Simulation summary

At the DFT-r2SCAN level, BeWN₂ (space group P6₃mc, No. 186) shows a net magnetic moment μ of 0.00 μ_B/atom.